Calculations on an atomically thin sheet of B2CTe [#160] (4 ML) with DFT (LDA) yield a near-Fermi-level density of states (DOS, window half-width ≈ 0.2 eV) of 0.237 states/eV per atom.
With DFT-PBE, we obtain for anti-CdCl2-type Y2C (11-20) (9.0 Å thick) a near-Fermi-level density of states (DOS, window half-width ≈ 0.2 eV) of 1.013 states/eV per atom.
With DFT-PBEsol, we obtain for Al2NiCo (110) [#123] (8.0 Å thick) a near-Fermi-level density of states (DOS, window half-width ≈ 0.2 eV) of 0.627 states/eV per atom.
Calculations on Ag2Mg [#63] with DFT-PBEsol yield a near-Fermi-level density of states (DOS, window half-width ≈ 0.2 eV) of 0.324 states/eV per atom.
With DFT-PBEsol, we obtain for a slab cut parallel to the (100) plane of TiSi (roughly 11 angstroms thick) (remark: doubtful) a near-Fermi-level density of states (DOS, window half-width ≈ 0.2 eV) of 0.642 states/eV per atom.
With DFT (r2SCAN), we obtain for GaAlBi2 [P3m1] (remark: doubtful) a near-Fermi-level density of states (DOS, window half-width ≈ 0.2 eV) of 0.018 states/eV per atom.
With DFT-PBEsol, we obtain for Nb3TaN4 (100) [#44] (7.4 Å thick) a near-Fermi-level density of states (DOS, window half-width ≈ 0.2 eV) of 0.501 states/eV per atom.
Calculations on bcc In (110) (8.1 Å thick) with LDA (VWN) (remark: doubtful) yield a near-Fermi-level density of states (DOS, window half-width ≈ 0.2 eV) of 0.553 states/eV per atom.
Calculations on a (100) film of NbAl3 (about 8 Å thick) with rSCAN yield a near-Fermi-level density of states (DOS, window half-width ≈ 0.2 eV) of 0.558 states/eV per atom.
Calculations on Co2NiSi6 [I4/mmm] with DFT (r2SCAN) yield a near-Fermi-level density of states (DOS, window half-width ≈ 0.2 eV) of 0.227 states/eV per atom.
Calculations on L12 Co3Ta (111) (6.2 Å thick) with DFT-PBEsol yield a near-Fermi-level density of states (DOS, window half-width ≈ 0.2 eV) of 1.773 states/eV per atom.
With DFT (r2SCAN), we obtain for a (0001) film of Li3Bi (about 8 Å thick, with K for the outermost Li) a near-Fermi-level density of states (DOS, window half-width ≈ 0.2 eV) of 0.199 states/eV per atom.
Calculations on an atomically thin sheet of YCl [#166] (2 ML) with r2SCAN+D3(BJ) yield a near-Fermi-level density of states (DOS, window half-width ≈ 0.2 eV) of 1.801 states/eV per atom.
With DFT-PBEsol, we obtain for AlCuCo (110) [#216] (5.8 Å thick) (remark: doubtful) a near-Fermi-level density of states (DOS, window half-width ≈ 0.2 eV) of 0.913 states/eV per atom, a spin polarization ratio near the Fermi energy of -51.12 % and a largest on-site spin moment of 1.306 μB.
Calculations on TiHf3CN3 (110) [#99] (9.0 Å thick) with DFT-PBE (remark: doubtful) yield a near-Fermi-level density of states (DOS, window half-width ≈ 0.2 eV) of 0.360 states/eV per atom.
Calculations on the (11-20) surface of AlB2-type HfB2 [P6/mmm] (9.4 Å film) with r2SCAN+rVV10 yield a near-Fermi-level density of states (DOS, window half-width ≈ 0.2 eV) of 0.442 states/eV per atom.